{"compound": "4H-silicon carbide", "space_group": "P63mc, #186", "system": "P substitutional on Si next to a B substitutional on C, 4H polytype, charge +1, spin 1/2, on the quasi-cubic site of C and the quasi-cubic site of Si, about C1 symmetry, nucleus: Si with 3 C at 1.87 to 1.91 Å and 1 B at 2.00 Å, 2.0 Å from the atom with the most spin", "method": "DD-PBE0 on HSE06 geometries", "remark": "the isotropic part lacks core polarization", "isotropic ²⁹Si hyperfine parameter A_iso [MHz]": 1.25, "anisotropic ²⁹Si hyperfine constant b (A∥ = a + 2b) [MHz]": -11.9}
{"compound": "diamond cubic silicon", "space_group": "Fd-3m, #227", "system": "substitutional Ag impurity, charge +1, spin 1, about Cs symmetry, nucleus: Si with 4 Si at 2.35 to 2.36 Å, 3.75 Å from the atom with the most spin, mean of 2 alike", "method": "DD-PBE0 on HSE06 geometries", "remark": "the ground state is unsure; the isotropic part lacks core polarization", "isotropic ²⁹Si hyperfine parameter A_iso [MHz]": -8.95, "anisotropic ²⁹Si hyperfine constant b (A∥ = a + 2b) [MHz]": -2.42}